Calculated properties

BaInAlGe2 (P3m1) by HSE (remark: doubtful: it includes the strain energy of another functional's geometry) -> ΔEf -0.38 eV atom⁻¹
W8Pd (I4/mmm) by PET-MAD-S 1.6 (machine-learned potential) -> ΔEf 0.10 eV atom⁻¹
LuZr3Al8 (P3m1) by r²SCAN -> ΔEf -0.59 eV atom⁻¹
GaInSTe (P-3m1) by r2SCAN+D3(BJ) -> ΔEf -0.48 eV atom⁻¹
Ti2O (Cmcm) by GGA-PBEsol -> ΔEf -1.89 eV atom⁻¹
strontium gallium sulfide (I422) by optB88-vdW -> ΔEf -1.30 eV atom⁻¹
ordered Cd0.5Zn0.5Te (Cm) by HSE -> ΔEf -0.60 eV atom⁻¹
GaZn2Ag (R3m) by r²SCAN -> ΔEf 0.03 eV atom⁻¹
dizinc stannate (Cmmm) by MS2 -> ΔEf -1.61 eV atom⁻¹
SrIn2F4 (I4/mmm) by vdW-DF-cx -> ΔEf -2.84 eV atom⁻¹
SrCoF6 (R-3m) by r²SCAN -> ΔEf -2.77 eV atom⁻¹
titanium(IV) oxide (Pnma) by HSE (remark: doubtful: it includes the strain energy of another functional's geometry) -> ΔEf -3.17 eV atom⁻¹ [lab value: TiO2 (phase not stated): formation enthalpy = -944.7 kJ/mol (298 K)]
ordered Hf0.75Ti0.25O2 (P-43m) by LDA -> ΔEf -3.76 eV atom⁻¹
ScSbCo2O6 (R3) by HSE (remark: not the ground state) -> ΔEf -2.08 eV atom⁻¹
Zn4HfAl (P6/mmm) by LDA -> ΔEf -0.20 eV atom⁻¹
Zn4AsPN6 (Cm) by r2SCAN+D4 -> ΔEf -0.38 eV atom⁻¹
cadmium germanium nitride (I-4m2) by GGA-PBEsol -> ΔEf 0.77 eV atom⁻¹
MgYPdAg (F-43m) by HSE (remark: doubtful: it includes the strain energy of another functional's geometry) -> ΔEf -0.60 eV atom⁻¹
SnPdSb2 (Cmmm) by mBEEF -> ΔEf -0.23 eV atom⁻¹
Cu2AgAsSe4 (Pmn21) by MACE-MPA-0 (machine-learned potential) -> ΔEf -0.14 eV atom⁻¹
HgLi2SiSe4 (I-42m) by r2SCAN+D3(BJ)-ATM -> ΔEf -0.84 eV atom⁻¹
TaHfCo4Si4 (Cmmm) by r²SCAN -> ΔEf -0.56 eV atom⁻¹
ScBiO4 (P2/c) by LDA (remark: doubtful: it includes the strain energy of another functional's geometry) -> ΔEf -2.33 eV atom⁻¹
BiAu2In (Pm) by MS1 -> ΔEf -0.15 eV atom⁻¹